DFT results

A N monovacancy adjacent to a Be substitutional on Ga in GaN (gallium(III) nitride) (charge +1, spin 1/2, about C3v symmetry, nucleus: Ga with 4 N at 1.94 to 1.97 Å, 5.26 Å from the atom with the most spin, mean of 3 alike) was studied in HSE06 (remark: this charge is never the stable one; rough, as it's sensitive to the k-mesh; the isotropic part lacks core polarization), where its principal ⁶⁹Ga hyperfine value (smallest in size) equals 13.1 MHz, its principal ⁶⁹Ga hyperfine value (middle in size) equals 13.2 MHz and its principal ⁶⁹Ga hyperfine value (largest in size) equals 14.7 MHz.
Within HSE06, a Re substitutional on Ga in β-gallia [C2/m, #12] (charge +2, spin 1, on the Ga site with 6 O at a mean 2.00 Å, about C1 symmetry, nucleus: Ga with 6 O at 1.90 to 2.19 Å, 3.18 Å from the atom with the most spin) (remark: the isotropic part lacks core polarization) is found to have a principal ⁶⁹Ga hyperfine value (smallest in size) of 43.1 MHz, a principal ⁶⁹Ga hyperfine value (middle in size) of 43.3 MHz and a principal ⁶⁹Ga hyperfine value (largest in size) of 48.2 MHz.